scalar-relativistic r²SCAN run on isolated neutral Ar–Sc diatomic system, lowest electronic state found, the interaction energy over the bare nuclei's repulsion (remark: not checked against measurements) finished: φ(r = 1.8 Å) = 0.00159, φ(r = 2 Å) = 0.000832, φ(r = 2.2 Å) = 0.000452, φ(r = 2.4 Å) = 0.000269, φ(r = 2.6 Å) = 0.000171, φ(r = 2.8 Å) = 0.000117
scalar-relativistic r²SCAN run on isolated neutral Be–Xe diatomic system, lowest electronic state found, the interaction energy over the bare nuclei's repulsion (remark: not checked against measurements) finished: φ(r = 1.5 Å) = 0.00528, φ(r = 1.6 Å) = 0.00408, φ(r = 1.8 Å) = 0.00252, φ(r = 2 Å) = 0.00164, φ(r = 2.2 Å) = 0.00111, φ(r = 2.4 Å) = 0.000752
scalar-relativistic r²SCAN run on isolated neutral Na–Si diatomic system, lowest electronic state found, the interaction energy over the bare nuclei's repulsion (remark: not checked against measurements) finished: φ(r = 0.35 Å) = 0.162, φ(r = 0.4 Å) = 0.133, φ(r = 0.45 Å) = 0.113, φ(r = 0.5 Å) = 0.0984, φ(r = 0.6 Å) = 0.0740, φ(r = 0.7 Å) = 0.0502
scalar-relativistic r²SCAN run on isolated neutral Ti–Cs diatomic system, lowest electronic state found, the interaction energy over the bare nuclei's repulsion (remark: not checked against measurements; r2SCAN's free Ti atom has a configuration that isn't the lowest in CCSD(T)) finished: φ(r = 2.8 Å) = -5.18e-05
scalar-relativistic r²SCAN run on an isolated pair of neutral Br atoms, lowest electronic state found, the interaction energy over the bare nuclei's repulsion (remark: not checked against measurements) finished: φ(r = 2.2 Å) = -0.000277
scalar-relativistic r²SCAN run on isolated neutral Mg–Hf diatomic system, lowest electronic state found, the interaction energy over the bare nuclei's repulsion (remark: not checked against measurements; lacks spin-orbit coupling, which matters here) finished: φ(r = 2.6 Å) = -2.57e-05, φ(r = 2.8 Å) = -8.22e-05
scalar-relativistic r²SCAN run on isolated neutral P–Br diatomic system, lowest electronic state found, the interaction energy over the bare nuclei's repulsion (remark: not checked against measurements) finished: φ(r = 1.8 Å) = -0.000261, φ(r = 2 Å) = -0.000738
scalar-relativistic r²SCAN run on an isolated pair of neutral Mg and P atoms, lowest electronic state found, the interaction energy over the bare nuclei's repulsion (remark: not checked against measurements) finished: φ(r = 0.125 Å) = 0.447, φ(r = 0.15 Å) = 0.396, φ(r = 0.2 Å) = 0.311, φ(r = 0.25 Å) = 0.244, φ(r = 0.3 Å) = 0.195, φ(r = 0.35 Å) = 0.160
scalar-relativistic r²SCAN run on isolated neutral Sc–La diatomic system, lowest electronic state found, the interaction energy over the bare nuclei's repulsion (remark: not checked against measurements) finished: φ(r = 0.7 Å) = 0.0251, φ(r = 0.8 Å) = 0.0181, φ(r = 0.9 Å) = 0.0134
scalar-relativistic r²SCAN run on isolated neutral F–Sb diatomic system, lowest electronic state found, the interaction energy over the bare nuclei's repulsion (remark: not checked against measurements) finished: φ(r = 0.5 Å) = 0.0692, φ(r = 0.6 Å) = 0.0466, φ(r = 0.7 Å) = 0.0324, φ(r = 0.8 Å) = 0.0232, φ(r = 0.9 Å) = 0.0167, φ(r = 1 Å) = 0.0113
scalar-relativistic r²SCAN run on isolated neutral H–He diatomic system, lowest electronic state found, the interaction energy over the bare nuclei's repulsion (remark: not checked against measurements) finished: φ(r = 1.2 Å) = 0.0423, φ(r = 1.3 Å) = 0.0340, φ(r = 1.4 Å) = 0.0271, φ(r = 1.5 Å) = 0.0214, φ(r = 1.6 Å) = 0.0167, φ(r = 1.8 Å) = 0.00990
scalar-relativistic r²SCAN run on an isolated pair of neutral Se and Cd atoms, lowest electronic state found, the interaction energy over the bare nuclei's repulsion (remark: not checked against measurements) finished: φ(r = 2.2 Å) = -8.18e-05, φ(r = 2.4 Å) = -0.000103
scalar-relativistic r²SCAN run on an isolated pair of neutral S and Sr atoms, lowest electronic state found, the interaction energy over the bare nuclei's repulsion (remark: not checked against measurements) finished: φ(r = 1.8 Å) = 0.000409, φ(r = 2 Å) = -0.000428, φ(r = 2.2 Å) = -0.000893
scalar-relativistic r²SCAN run on isolated neutral Ca–Pb diatomic system, lowest electronic state found, the interaction energy over the bare nuclei's repulsion (remark: not checked against measurements) finished: φ(r = 0.3 Å) = 0.119, φ(r = 0.35 Å) = 0.0933, φ(r = 0.4 Å) = 0.0736, φ(r = 0.45 Å) = 0.0587, φ(r = 0.5 Å) = 0.0477, φ(r = 0.6 Å) = 0.0326
scalar-relativistic r²SCAN run on an isolated pair of neutral O and Cs atoms, lowest electronic state found, the interaction energy over the bare nuclei's repulsion (remark: not checked against measurements) finished: φ(r = 1.1 Å) = 0.00718, φ(r = 1.2 Å) = 0.00446, φ(r = 1.3 Å) = 0.00263, φ(r = 1.4 Å) = 0.00142, φ(r = 1.5 Å) = 0.000615, φ(r = 1.6 Å) = 7.16e-05
scalar-relativistic r²SCAN run on an isolated pair of neutral Cr and I atoms, lowest electronic state found, the interaction energy over the bare nuclei's repulsion (remark: not checked against measurements) finished: φ(r = 1.3 Å) = 0.00354, φ(r = 1.4 Å) = 0.00253, φ(r = 1.5 Å) = 0.00177, φ(r = 1.6 Å) = 0.00118, φ(r = 1.8 Å) = 0.000413, φ(r = 2 Å) = -2.03e-05